At the PBEsol level, Zr2Hf3N5 [Immm] (uniaxial [010] strain of -4.5%) shows a length of lattice vector a of 3.220 Å, a unit-cell edge length b of 4.313 Å, a c lattice constant of 16.11 Å, a mass per unit volume of 11.70 g/cm^3, a mean distance to the closest neighbouring atom of 2.157 Å and a shortest Hf–X distance (X in the first shell) of 2.157 Å.
At the PBEsol level, GaCd3N [Pm-3m] shows a mass per unit volume of 7.445 g/cm^3, a mean distance to the closest neighbouring atom of 2.461 Å, a length of lattice vector a of 4.545 Å and a mean distance between the cadmium site and the 2 closest atoms of 2.273 Å.
At the PBE level, VW2N3 [P-6] (remark: doubtful: the smearing may have much effect on the result) shows a net magnetization of 0.0 Bohr magnetons per atom.
According to PET-OMat-S+D3(BJ) (machine-learned potential), AlGaSc2N4 [P4/mmm] has a c44 of 157.7 GPa, a Hill-averaged Poisson ratio of 0.203, a longitudinal wave velocity of the polycrystalline aggregate of 9.203 km/s, a transverse elastic wave velocity in the polycrystal of 5.618 km/s and a Debye temperature from elastic constants of 850.4 K.